First-principles data

Compound	System	Theory	Remark	Projectile depth after 25.9 fs [angstrom]	Projectile depth after 30.1 fs [angstrom]	Projectile depth after 55.5 fs [angstrom]	Projectile depth after 76.8 fs [angstrom]	Projectile depth after 100.2 fs [angstrom]	Projectile depth after 127.9 fs [angstrom]
rearranged a-Si3N4 + F + NH system	one impact of a neutral 50 eV Ar atom, incident at 75° from the normal, on a line that passes 1.95 Å from F 0.4 Å below the top and 1.99 Å from H 0.7 Å above the top, slab at 0 K, depths below the host's highest atom, negative above it	r2SCAN molecular dynamics	one trajectory, not a mean; a learned potential made the glass	-2.24	-2.08	-1.27	-0.79	-1.07	-1.63